Calculated properties

According to rev-vdW-DF2, SiH<sub>3</sub>OC(CH<sub>3</sub>)(CHC(CH<sub>3</sub>)(O)) adsorption on Si-terminated CoSi<sub>2</sub>(111) (remark: this method missed its lab check; a lower, chelated state may have been missed) has a binding energy to the surface (negative if bound) of -1.13 eV and an E<sub>form</sub> using CH<sub>4</sub>, H<sub>2</sub>O, SiH<sub>4</sub> and H<sub>2</sub> gases as references of 4.02 eV.

According to r2SCAN+rVV10, the reaction Si-H* + Hf(NMe2)4 → Si-Hf(NMe2)3* + HNMe2 (Hf(NMe2)4 = tetrakis(dimethylamido)hafnium) on Si0.5Ge0.5(100)-(2×1), with one H on each dimer atom (1.22 nm² cell) (remark: one random arrangement of the alloy) has a length of the Hf-Si bond created by the reaction, measured in the product of 2.78 Å.

According to r2SCAN ΔSCF on r2SCAN+rVV10 geometries, a Hf atom (bonded to 4 N, and to 2 Ru of the surface) of intact adsorbed Hf(NMe2)4 on Ru(0001) slab with H adatoms in threefold fcc sites at full monolayer coverage (surface coverage 0.99 nm⁻²) (remark: its lab check passed, but had no case like this; partly dissociated, with a bond stretched by over 18%; its calibration, in a metal, may not carry over; a bond of the surface opens; less sure for a transition metal in a compound) has a Hf 4f7/2 binding energy (referenced to the Fermi level, calibrated to one measured line) of 15.45 eV.

At the ωB97M-V/SMD//B3LYP-D4 level, the fourth transition state in the aqueous cleavage of the Ti-N bond of Ti(OH)3-NH2 (a cluster model of the oxidised surface of a nitride of Ti) by H2O2 (keeping its O-O bond) (3 further explicit waters, etchant at 1 mol/L, a path on which the metal first binds the new group; at this point: Ti-N breaks) shows a Ti-N Wiberg bond order (bond to the leaving group) of 0.06, an IAO-derived charge of the titanium center of 1.49 e and an IAO charge on the leaving N of -0.85 e.

At the HISS level, F on O's site in amorphous In-Ga oxide (In:Ga = 1:5) (at an O site originally bonded to Ga at 1.87 Å, Ga at 1.94 Å, In at 2.16 Å) (remark: a learned potential made the glass; not checked against measurements; one site in one model) shows a transition level ε(+1/-1) measured down from the CBM of 0.46 eV.

At the HSE06 level, Al on Si's site next to B on Si's site in diamond cubic Si (Fd-3m) (charge -1, spin 1/2, about C3v symmetry, nucleus: B with 3 Si at 2.04 Å and 1 Al at 2.28 Å, part of the defect and with the most spin) (remark: probably depends on the cell's size; in a test radical the isotropic part was over 25% off the all-electron value) shows an A(¹¹B) principal value (smallest in magnitude) of 2.12 MHz, an intermediate-magnitude principal value of A(¹¹B) of 2.12 MHz, a ¹¹B principal hyperfine component A<sub>zz</sub> (largest in magnitude) of 48.5 MHz and a core-polarization contribution to the ¹¹B isotropic hyperfine coupling constant of -20.9 MHz.

According to B2GP-PLYP-D3(BJ)//ωB97X-D3(BJ), gaseous CuCl2 (name: copper dichloride) (remark: not checked against measurements) has an ionization energy (adiabatic, cation rearranged) of 9.93 eV.

At the HSE06 level, an O<sub>2</sub>_i molecule in a-In-Ga-Zn-O at an In:Ga:Zn atomic ratio of 1:2:1 (site next to a void, relaxing at q = 0 to triplet O<sub>2</sub> with one O–Zn bond of 2.46 Å and no metal bond on the other O) (remark: a learned potential made the glass; not checked against measurements, and a related check on crystals missed; one site in one model) shows a transition level ε(0/-2) measured down from the CBM of 0.58 eV, a transition level ε(0/-1) measured down from the CBM of 0.55 eV and a transition level ε(-1/-2) measured down from the CBM of 0.61 eV.